DFT results

Compound	Symmetry	Functional	Cell volume per atom [A^3/atom]
Sr2Mg2HfScPt4	C222	HISS+SOC	22.4